With HSE06 hybrid DFT, we obtain for Al2 P1 Sb1 (space group R3m) (at 2 GPa) a theoretical band gap of 1.03 eV.
With DFT (PBEsol), we obtain for Ag3 I2 Na3 O2 (space group P-4m2) (-2% biaxial strain in the (001) plane) a lattice constant a of 4.543 Å, a lattice constant c of 9.195 Å, a density of 5.936 g/cm³, a mean distance to the nearest neighbour of 2.451 Å, a shortest distance from Ag to its first shell of neighbours of 2.248 Å and a longest distance from Ag to its first shell of neighbours of 2.275 Å.
Calculations on Ce1 Ga2 Sb1 Ti2 (space group P4mm) with MACE-MPA-0 (machine-learned potential) (remark: without LO-TO splitting) yield a highest zone-center phonon of 219 cm⁻¹.
Calculations on In1 N5 Sc4 (space group I4/mmm) (-0.75% biaxial strain in the (001) plane) with DFT (PBE) yield a theoretical smallest direct gap of 0.221 eV.
Calculations on CaCdCl4 (space group P2/m) with PBE+D3(BJ) yield a formation energy of -1.87 eV per atom.
Calculations on an ultrathin sheet of As1 Mn2 P1 S6 (+1.5% biaxial strain in its plane) with r2SCAN meta-GGA yield a magnetic moment of 0.80 μB per atom.
Calculations on NaSbTe2 (space group R-3m) (+3.6% uniaxial strain along [0001], other dimensions held) with GLLB-SC yield an electron effective mass of 0.17 electron masses.
Calculations on Fe4 N1 (space group Pm-3m) with HSE06 hybrid DFT yield a largest spin moment on one atom of 3.153 μB. Experimentally, it has an ordered moment of 2.98 μB (E2_1 cubic, for Fe, 1a site).